DFT results

Cu$_2$Pd (space group I4/mmm, No. 139) | HSE06 hybrid DFT | average volume per atom 13.0 Å3/atom
Ti2Mo2S5Se3 (space group P3m1), +2.25% shear strain between [11-20] and [1-100] | HSE06+D3(BJ) | calculated bandgap 0.00 eV
GeNiPd (space group P4/nmm, No. 129), -0.5% uniaxial deformation along [001] | DFT (PBEsol) | density of states within about 0.2 eV of the Fermi energy 0.164 states/eV per atom | Drude plasma energy ħω_p averaged over directions 3.396 eV | in-plane Drude plasma frequency 3.447 eV | Drude ħω_p (c-axis component) 3.291 eV | product of resistivity and electron mean free path, averaged over directions 26.87 10⁻¹⁶ Ω m² | (ρλ)_ab 25.40 10⁻¹⁶ Ω m²
Bi$_4$GaIn$_3$ (space group P-43m, No. 215) | r2SCAN meta-GGA (remark: without LO-TO splitting) | top zone-centre optical mode 166 cm⁻¹
Al$_3$BN$_4$ (space group P-43m, No. 215), under biaxial strain of +1% in the (110) plane, other dimensions fixed | DD-RSH-CAM | calculated bandgap 5.45 eV
NOBrF4 (space group I4cm), at 3 GPa | HSE06+BSE | binding energy E$_b$ of the lowest-energy direct exciton 1.131 eV | energy of the first bright exciton 2.145 eV
Y2Co2Cu (space group Immm) | AM05 | density of states within about 0.2 eV of the Fermi energy 0.915 states/eV per atom | near-E$_F$ spin polarization -12.42 % | largest single-site spin moment (m$_{max}$) 0.195 Bohr magnetons
stannite-type Cu$_2$GeHgS$_4$, biaxially strained by +0.5% in the (110) plane | DFT (PBEsol) (remark: without LO-TO splitting) | top zone-centre optical mode 364 cm⁻¹
Cs2CuAuCl6 (space group I4/mmm) | HSE06 hybrid DFT (remark: doubtful: two programs disagree under PBEsol) | average distance from the Cl site to its first coordination shell 2.254 Å
CsCl-type CoFe, biaxially strained by +2.4% in the (110) plane | r2SCAN-L | magnetic moment per atom 2.31 μB/atom; vs measured: unstrained CoFe (Pm-3m): saturation moment per atom 2.42 μB (ordered alloy)
Pb$_5$SSe$_3$Te (space group R3m, No. 160) | TM | calculated bandgap 0.53 eV
YIr3B2 (space group P6/mmm) | HSE06 hybrid DFT (remark: doubtful: it includes the strain energy of another functional's geometry) | formation enthalpy -0.84 eV atom⁻¹
Ni$_3$WZn$_2$ (space group P4/mmm, No. 123) | r2SCAN-L | formation enthalpy -0.15 eV atom⁻¹
PSe$_2$Y$_3$ (space group C2/m, No. 12) | HSE06 hybrid DFT | density of states within about 0.4 eV of the Fermi energy 0.352 states/eV per atom
I$_2$Li$_5$N (space group Immm, No. 71) | r2SCAN meta-GGA | average lattice thermal conductivity at 300 K 2.115 W m⁻¹ K⁻¹ | mean κ$_{lat}$ of the monoisotopic crystal at T = 300 K 2.126 W m⁻¹ K⁻¹
As$_2$BeCsK$_2$Rb (space group R3m, No. 160) | HISS | bulk modulus K 16 GPa